Simulation summary

At the r²SCAN level, Ga5MgSc4 in P4/mmm, No. 123 shows a Sc 3d orbital occupancy per atom of 1.9, a normalized first moment of the occupied Sc 3d projected density of states about E_F of -2.05 eV, a Ga 4s orbital occupancy per atom of 1.3, a normalized first moment of the occupied Ga 4s projected density of states about E_F of -6.69 eV, a Ga 4p orbital occupancy per atom of 2.5 and a normalized first moment of the occupied Ga 4p projected density of states about E_F of -2.86 eV.
At the r²SCAN level, anyuiite (AuPb2) shows a CIELAB lightness L* of 86, a CIELAB a* of -1, a CIELAB b* (+ yellow, − blue) of -1 and a C*_ab of 1.
At the r²SCAN level, AgAl3Zn2 in Cmc21, No. 36 shows an interband ε_2 at 3 eV of 15 and an interband ε_2 at 5 eV of 2.8.
According to r²SCAN, B2CaO6Ra2 in C2/m, No. 12 has a theoretical band gap E_g of 4.9 eV.